Within DFT-LDA, Hg4Zn2SeS2Te3 (Pm) (remark: doubtful: it includes the strain energy of another functional's geometry) is found to have an energy of mixing from Hg4Zn2Se3Te3 and Hg4Zn2S3Te3 in the Pm structure of -0.536 meV/atom.